{"formula": "SrCo2P2", "sg": "I4/mmm", "case": "(101) surface plane, film 3.5 angstroms in thickness", "xc": "PBEsol", "remark": "doubtful", "near-Fermi-level density of states (DOS, window half-width ≈ 0.2 eV) [states/eV per atom]": 0.710, "spin polarization around the Fermi energy [%]": -36.53}
{"formula": "TaNbN2", "sg": "P-6", "case": "C substituting for N, 1 in 18", "xc": "PBEsol", "near-Fermi-level density of states (DOS, window half-width ≈ 0.4 eV) [states/eV per atom]": 0.101}